Simulation summary

crystal	symmetry	method	result
Y6PtSe5	C2/m	r²SCAN	elastic constant (C44) 55.8 GPa; elastic constant (C55) 56.0 GPa; elastic constant (C66) 44.7 GPa; elastic constant (C15) -16.3 GPa; elastic constant (C25) 15.8 GPa; elastic constant (C35) -1.0 GPa
monoclinic Sc2BaF8	C2/m	r²SCAN	elastic constant (C46) -6.6 GPa
orthorhombic Rh3NiV2	Cmmm	r²SCAN	elastic constant (C11) 342 GPa; elastic constant (C12) 193 GPa; elastic constant (C13) 189 GPa; elastic constant (C22) 360 GPa; elastic constant (C23) 187 GPa; elastic constant (C33) 365 GPa
triclinic TiN3Cl3	P-1	r2SCAN+rVV10	elastic constant (C24) 0.3 GPa; elastic constant (C25) -1.2 GPa; elastic constant (C26) -1.6 GPa; elastic constant (C34) 0.3 GPa; elastic constant (C35) -1.1 GPa; elastic constant (C36) -1.7 GPa
monoclinic BiAu2SrSb	P2_1/m	r2SCAN+rVV10	elastic constant (C11) 89.1 GPa; elastic constant (C12) 62.7 GPa; elastic constant (C13) 54.4 GPa; elastic constant (C22) 96.0 GPa; elastic constant (C23) 50.2 GPa; elastic constant (C33) 94.4 GPa
orthorhombic TcBr3	Pmmn	r2SCAN+rVV10	elastic constant (C44) 10.1 GPa; elastic constant (C55) 3.9 GPa; elastic constant (C66) 4.3 GPa
trigonal Mn2CaI6	P-31m	r2SCAN+U+rVV10	elastic constant (C11) 43.5 GPa; elastic constant (C12) 13.4 GPa; elastic constant (C13) 6.8 GPa; elastic constant (C33) 21.4 GPa; elastic constant (C44) 4.9 GPa; elastic constant (C15) 1.8 GPa
ScZr4N	C2/c	r²SCAN	elastic constant (C11) 169 GPa; elastic constant (C12) 74.3 GPa; elastic constant (C13) 48.7 GPa; elastic constant (C22) 171 GPa; elastic constant (C23) 93.7 GPa; elastic constant (C33) 166 GPa
rhombohedral RhCa3O6	R-3	r²SCAN	elastic constant (C15) 6.0 GPa
tetragonal NiGe	P4/nmm	r²SCAN	elastic constant (C11) 162 GPa; elastic constant (C12) 144 GPa; elastic constant (C13) 107 GPa; elastic constant (C33) 347 GPa; elastic constant (C44) 78.4 GPa; elastic constant (C66) 97.9 GPa
Sr6FeN5	P63/mcm	r²SCAN	elastic constant (C11) 116 GPa; elastic constant (C12) 53.9 GPa; elastic constant (C13) 34.3 GPa; elastic constant (C33) 133 GPa; elastic constant (C44) 24.6 GPa
La2ZnAl	Pmm2	r²SCAN	elastic constant (C44) 10.0 GPa; elastic constant (C55) 33.9 GPa; elastic constant (C66) 46.7 GPa